monoclinic hafnium dioxide, Hf-site Bi, charge 0, spin 1/2, about C1 symmetry, nucleus: O with 2 Hf at 2.06 to 2.07 Å and 1 Bi at 2.19 Å, 2.19 Å from the atom with the most spin
functional: r²SCAN on HSE06 geometries
remark: this charge is never the stable one; the sign means little, as η is near 1
electric quadrupole interaction constant eQV_zz/h of O-17: -2.20 MHz

alpha-quartz silicon dioxide in P3_221, Si-site Mg complexed with Si-site Ga, charge 0, spin 1/2, about C1 symmetry, nucleus: O with 1 O at 1.33 Å and 1 Si at 1.72 Å, 1.33 Å from the atom with the most spin
functional: r²SCAN on HSE06 geometries
electric quadrupole interaction constant eQV_zz/h of O-17: -13.7 MHz
site spin magnetisation (Voronoi-cell integration): 0.324 electrons